Simulation summary

* La4N2O3 (C2/m): r²SCAN (remark: without LO-TO splitting) top optical phonon 577 cm-1
* Lu$_{2}$SiSe (No. 123): PBEsol (remark: without LO-TO splitting) top optical phonon 297 cm-1